{"compound": "magnesium mercury zinc selenide Mg2Hg3Zn2Se7", "space_group": "R3m", "method": "DFT (PBEsol)", "calculated E_g [eV]": 0.00}
{"compound": "GeSb2Te4", "space_group": "R-3m", "system": "under biaxial strain of +1.5% in the (0001) plane", "method": "revTPSS", "calculated E_g [eV]": 0.00}
{"compound": "TaPt6Ga", "space_group": "Amm2", "method": "DFT (PBEsol)", "calculated E_g [eV]": 0.00}
{"compound": "Lu6O12Te", "space_group": "R-3", "method": "SOGGA11-X", "calculated E_g [eV]": 6.82}
{"compound": "ordered Pd5AuSe0.5S0.5", "space_group": "I4/mmm", "method": "M06-SX", "calculated E_g [eV]": 0.00}
{"compound": "PtCuGaZn", "space_group": "F-43m", "method": "vdW-DF2", "calculated E_g [eV]": 0.00}
{"compound": "BrCl2IPtRb2", "space_group": "Amm2", "method": "revTPSS", "calculated E_g [eV]": 1.70}
{"compound": "PtS6Te2", "space_group": "C2/m", "system": "uniaxial strain ∥ [010]: +1.5%", "method": "r2SCAN+rVV10", "calculated E_g [eV]": 0.82}
{"compound": "L12 Pt3Ti", "space_group": "Pm-3m", "system": "uniaxially strained by +1% along [001], zero transverse strain", "method": "r2SCAN meta-GGA", "calculated E_g [eV]": 0.00}
{"compound": "strontium platinum silver antimonide Sr2Pt4AgSb3", "space_group": "P-4m2", "method": "r2SCAN meta-GGA", "calculated E_g [eV]": 0.00}
{"compound": "Ba2ScBiSn2O9", "space_group": "Cmmm", "method": "MS2", "calculated E_g [eV]": 2.32}
{"compound": "Cd4Pb3S6Se", "space_group": "R3m", "method": "DFT (PBEsol)", "calculated E_g [eV]": 0.69}